Calculated properties

r2SCAN gives tetragonal NiIr4ZnGa2 (P4/mmm, #123) a sizes of spin moments (with spin-orbit coupling, Ni) of 1.14 μB, a sizes of spin moments (with spin-orbit coupling, Ir) of 0.24 μB and a net spin moment (with spin-orbit coupling) of 2.07 μB per formula unit.

r2SCAN gives monoclinic Zr4AuZn5 (C2/m, #12) a resistivity times mean free path along worst axis of 33.5 ×10⁻¹⁶ Ω m².